DFT results

With PBEsol ΔSCF on r2SCAN geometries, we obtain for the S_{O} defect in rock-salt MgO (charge 0, atom: Mg with 5 O at 1.97 to 2.15 Å and 1 S at 2.28 Å, 2.3 Å from the defect) (remark: such values missed their lab check, which had only other elements; the frozen core may make Mg's shifts 10 to 20% too large) a ΔBE(Mg 2p) vs. defect-free bulk of -0.12 eV.